Within LDA+SOC, rhombohedral niobium oxide (NbO) [R-3m] is found to have a density of states within about 0.2 eV of the Fermi level of 0.445 states/eV per atom and a mean Fermi velocity of 7.539 10⁵ m/s.

Within DFT (LDA), cubic intermetallic MgSc2Zn [Fm-3m] is found to have a density of states within about 0.2 eV of the Fermi level of 1.078 states/eV per atom and a mean Fermi velocity of 2.406 10⁵ m/s.

When unstrained Cu0.8Ni0.2 (alloy) is measured, the band gap is 0 eV (metallic, no gap). NiCu4 [I4/m] (-2.4% biaxial strain in the (001) plane) was studied in DFT-HSE06, where its computed band gap equals 0.00 eV.

W3N [P6322] was studied in WC, where its formation energy equals -0.22 eV/atom.